{"formula": "Rb₂AuH₅", "sg": "I4mm", "case": "biaxial ε∥ = +2.4%, (001) plane", "xc": "GGA-PBEsol", "remark": "without LO-TO splitting", "maximum zone-center phonon frequency (no LO-TO splitting) [cm⁻¹]": 2029}
{"formula": "Sc₄BS₃", "sg": "Cmmm", "xc": "r2SCAN meta-GGA", "cell volume per atom [Å3/atom]": 17}
{"formula": "NiGeO3", "sg": "R-3", "xc": "HSE06 hybrid DFT", "calculated E_gap [eV]": 4.7}
{"formula": "Cu₂ZrTe₃", "sg": "C2/m", "case": "pressure: 2 GPa", "xc": "GGA-PBEsol", "cell volume per atom [Å3/atom]": 23}